First-principles data

DFT-r2SCAN run on Ba4Ag3In (Pmm2) finished: r2SCAN resistivity of a square wire of width 8 nm at 300 K, including any spin-orbit correction = 63.4 μΩ·cm, Drude relaxation time at 300 K = 10.8 fs, phonon-limited resistivity at 77 K from the Ziman formula (r2SCAN, including any spin-orbit correction) = 16.49 μΩ·cm, Drude plasma frequency calculated with r2SCAN = 2.53 eV, (1/ρ)(dρ/dT) of the phonon-limited resistivity at 300 K in r2SCAN with any SOC correction = 0.338 % per K, resistivity along the most resistive direction divided by that along the least resistive (r²SCAN, any spin-orbit correction included) = 4.43
DFT-r2SCAN run on Sc3ZnC (Imma) finished: r2SCAN resistivity of a square wire of width 8 nm at 300 K, including any spin-orbit correction = 155.2 μΩ·cm, Drude relaxation time at 300 K (r2SCAN, with any spin-orbit correction) = 6.2 fs, phonon-limited resistivity at 77 K from the Ziman formula (r2SCAN, including any spin-orbit correction) = 28.60 μΩ·cm, plasma energy ħω_p calculated with r2SCAN, including any SOC shift = 2.08 eV, (1/ρ)(dρ/dT) of the phonon-limited resistivity at 300 K in r2SCAN with any SOC correction = 0.378 % per K, resistivity anisotropy ρ_max/ρ_min = 2.03
DFT-r2SCAN run on Pd6Ag5Ga (Immm) finished: r2SCAN resistivity of a square wire of width 8 nm at 300 K, including any spin-orbit correction = 22.4 μΩ·cm, Drude relaxation time at 300 K (r2SCAN, with any spin-orbit correction) = 47.1 fs, phonon-limited resistivity at 77 K from the Ziman formula (r2SCAN, including any spin-orbit correction) = 0.66 μΩ·cm, plasma energy ħω_p calculated with r2SCAN, including any SOC shift = 5.45 eV, (1/ρ)(dρ/dT) of the phonon-limited resistivity at 300 K in r2SCAN with any SOC correction = 0.351 % per K, resistivity along the most resistive direction divided by that along the least resistive (r²SCAN, any spin-orbit correction included) = 1.09
DFT-r2SCAN run on ZrAl4C4 (P-3m1) finished: r2SCAN resistivity of a square wire of width 8 nm at 300 K, including any spin-orbit correction = 98.8 μΩ·cm, Drude relaxation time at 300 K (r2SCAN, with any spin-orbit correction) = 16.4 fs, phonon-limited resistivity at 77 K from the Ziman formula (r2SCAN, including any spin-orbit correction) = 6.65 μΩ·cm, plasma energy ħω_p calculated with r2SCAN, including any SOC shift = 1.77 eV, relative temperature coefficient of the electron-phonon resistivity, d(ln ρ)/dT, at 300 K = 0.476 % per K, resistivity along the most resistive direction divided by that along the least resistive (r²SCAN, any spin-orbit correction included) = 20.77
DFT-r2SCAN run on Li3Cu2Zn4 (P-3m1) finished: r2SCAN resistivity of a square wire of width 8 nm at 300 K, including any spin-orbit correction = 14.5 μΩ·cm, Drude relaxation time at 300 K = 11.5 fs, phonon-limited resistivity at 77 K from the Ziman formula (r2SCAN, including any spin-orbit correction) = 1.16 μΩ·cm, Drude plasma frequency calculated with r2SCAN = 7.72 eV, (1/ρ)(dρ/dT) of the phonon-limited resistivity at 300 K in r2SCAN with any SOC correction = 0.370 % per K, resistivity along the most resistive direction divided by that along the least resistive (r²SCAN, any spin-orbit correction included) = 1.55
DFT-r2SCAN run on La8Ge5S (I-4) finished: r2SCAN resistivity of a square wire of width 8 nm at 300 K, including any spin-orbit correction = 348.1 μΩ·cm, Drude relaxation time at 300 K = 4.56 fs, phonon-limited resistivity at 77 K from the Ziman formula (r2SCAN, including any spin-orbit correction) = 72.64 μΩ·cm, Drude plasma frequency calculated with r2SCAN = 1.75 eV, (1/ρ)(dρ/dT) of the phonon-limited resistivity at 300 K in r2SCAN with any SOC correction = 0.344 % per K, resistivity along the most resistive direction divided by that along the least resistive (r²SCAN, any spin-orbit correction included) = 1.37
DFT-r2SCAN run on Y3MgRh4 (R-3m) finished: r2SCAN resistivity of a square wire of width 8 nm at 300 K, including any spin-orbit correction = 27.0 μΩ·cm, Drude relaxation time at 300 K (r2SCAN, with any spin-orbit correction) = 33.9 fs, phonon-limited resistivity at 77 K from the Ziman formula (r2SCAN, including any spin-orbit correction) = 1.05 μΩ·cm, plasma energy ħω_p calculated with r2SCAN, including any SOC shift = 4.98 eV, relative temperature coefficient of the electron-phonon resistivity, d(ln ρ)/dT, at 300 K = 0.353 % per K, resistivity along the most resistive direction divided by that along the least resistive (r²SCAN, any spin-orbit correction included) = 1.08
DFT-r2SCAN run on LiPd (P-6m2) finished: r2SCAN resistivity of a square wire of width 8 nm at 300 K, including any spin-orbit correction = 7.7 μΩ·cm, Drude relaxation time at 300 K (r2SCAN, with any spin-orbit correction) = 41.7 fs, phonon-limited resistivity at 77 K from the Ziman formula (r2SCAN, including any spin-orbit correction) = 0.46 μΩ·cm, plasma energy ħω_p calculated with r2SCAN, including any SOC shift = 6.26 eV, (1/ρ)(dρ/dT) of the phonon-limited resistivity at 300 K in r2SCAN with any SOC correction = 0.371 % per K, resistivity anisotropy ρ_max/ρ_min = 4.28